Simulation summary

r²SCAN+rVV10 run on InGaPaCl6 (space group P-31c) finished: electron density-of-states effective mass = 15 m_e, NC (300 K) = 1.4e+21 cm⁻³, energy offset of the next same-spin conduction band = 0.00 eV, energy distance to the bottom of the conduction band of opposite spin = 0.36 eV, hole DOS mass mdh = 20 m_e, valence-band effective DOS at 300 K = 2.3e+21 cm⁻³
DFT (r2SCAN) run on Ca2AmNbO6 (space group Pc) finished: electron density-of-states effective mass = 4.2 m_e, NC (300 K) = 2.2e+20 cm⁻³, energy offset of the next same-spin conduction band = 0.00 eV, energy distance to the bottom of the conduction band of opposite spin = 1.64 eV, effective mass of holes = 16 m_e, hole DOS mass mdh = 6.8 m_e
r²SCAN+rVV10 run on silver(II) fluoride (space group Pbcn) finished: electron density-of-states effective mass = 13 m_e, NC (300 K) = 1.2e+21 cm⁻³, energy offset of the next same-spin conduction band = 0.00 eV, effective mass of holes = 9.6 m_e, hole DOS mass mdh = 16 m_e, valence-band effective DOS at 300 K = 1.6e+21 cm⁻³
r²SCAN+rVV10 run on CaAl2Te4 (space group Cccm) finished: electron density-of-states effective mass = 0.31 m_e, NC (300 K) = 4.4e+18 cm⁻³, gap to the next-higher conduction band = 0.78 eV, effective mass of holes = 0.55 m_e, hole DOS mass mdh = 1.1 m_e, valence-band effective DOS at 300 K = 2.8e+19 cm⁻³
DFT (r2SCAN) run on YIr2O6 (space group P-31m) finished: electron density-of-states effective mass = 6.1 m_e, NC (300 K) = 3.7e+20 cm⁻³, energy offset of the next same-spin conduction band = 0.07 eV, effective mass of holes = 5.1 m_e, hole DOS mass mdh = 11 m_e, valence-band effective DOS at 300 K = 9.8e+20 cm⁻³
r²SCAN+U run on AgZnCoF6 (space group Cc) finished: electron density-of-states effective mass = 14 m_e, NC (300 K) = 1.3e+21 cm⁻³, energy offset of the next same-spin conduction band = 0.00 eV, effective mass of holes = 6.0 m_e, hole DOS mass mdh = 9.1 m_e, valence-band effective DOS at 300 K = 6.9e+20 cm⁻³
r²SCAN+rVV10 run on Fr2Ni3S4 (space group Fmmm) finished: electron density-of-states effective mass = 3.7 m_e, NC (300 K) = 1.8e+20 cm⁻³, gap to the next-higher conduction band = 0.22 eV, effective mass of holes = 3.4 m_e, hole DOS mass mdh = 7.3 m_e, valence-band effective DOS at 300 K = 5e+20 cm⁻³
r²SCAN+U run on NiSbAsO6 (space group P-31c) finished: electron density-of-states effective mass = 0.31 m_e, NC (300 K) = 4.4e+18 cm⁻³, energy offset of the next same-spin conduction band = 1.28 eV, effective mass of holes = 3.2 m_e, hole DOS mass mdh = 7.0 m_e, valence-band effective DOS at 300 K = 4.7e+20 cm⁻³
r²SCAN+rVV10 run on Cs3GeSe3 (space group C2/c) finished: electron density-of-states effective mass = 1.3 m_e, NC (300 K) = 3.8e+19 cm⁻³, gap to the next-higher conduction band = 0.00 eV, effective mass of holes = 1.9 m_e, hole DOS mass mdh = 2.4 m_e, valence-band effective DOS at 300 K = 9.4e+19 cm⁻³
r²SCAN+rVV10 run on DL-alanine (C3H7NO2) finished: electron density-of-states effective mass = 11 m_e, NC (300 K) = 9.5e+20 cm⁻³, gap to the next-higher conduction band = 0.00 eV, effective mass of holes = 5.2 m_e, hole DOS mass mdh = 4.4 m_e, valence-band effective DOS at 300 K = 2.3e+20 cm⁻³
DFT (r2SCAN) run on K5Li2PrF10 (space group Pnma) finished: electron density-of-states effective mass = 0.59 m_e, NC (300 K) = 1.2e+19 cm⁻³, gap to the next-higher conduction band = 0.15 eV, effective mass of holes = 16 m_e, hole DOS mass mdh = 15 m_e, valence-band effective DOS at 300 K = 1.4e+21 cm⁻³
r²SCAN+rVV10 run on LaY2ScSe6 (space group R3) finished: electron density-of-states effective mass = 4.9 m_e, NC (300 K) = 2.8e+20 cm⁻³, gap to the next-higher conduction band = 0.02 eV, effective mass of holes = 1.0 m_e, hole DOS mass mdh = 0.93 m_e, valence-band effective DOS at 300 K = 2.2e+19 cm⁻³
DFT (r2SCAN) run on Li2DyIO6 (space group R-3) finished: electron density-of-states effective mass = 2.1 m_e, NC (300 K) = 7.8e+19 cm⁻³, gap to the next-higher conduction band = 3.37 eV, effective mass of holes = 4.7 m_e, hole DOS mass mdh = 13 m_e, valence-band effective DOS at 300 K = 1.2e+21 cm⁻³
r²SCAN+U+rVV10 run on K5CrCl8 (space group Cmmm) finished: electron density-of-states effective mass = 8.0 m_e, NC (300 K) = 5.6e+20 cm⁻³, energy offset of the next same-spin conduction band = 0.06 eV, energy distance to the bottom of the conduction band of opposite spin = 1.43 eV, effective mass of holes = 18 m_e, hole DOS mass mdh = 9.7 m_e
r²SCAN+U+rVV10 run on Fe2GaCl8 (space group Cm) finished: electron density-of-states effective mass = 5.4 m_e, NC (300 K) = 3.2e+20 cm⁻³, energy offset of the next same-spin conduction band = 0.02 eV, energy distance to the bottom of the conduction band of opposite spin = 1.77 eV, effective mass of holes = 8.6 m_e, hole DOS mass mdh = 6.7 m_e
r²SCAN+U run on Cs8Fe2O7 (space group P2_1/c) finished: electron density-of-states effective mass = 0.51 m_e, NC (300 K) = 9.2e+18 cm⁻³, energy offset of the next same-spin conduction band = 0.17 eV, effective mass of holes = 23 m_e, hole DOS mass mdh = 13 m_e, valence-band effective DOS at 300 K = 1.2e+21 cm⁻³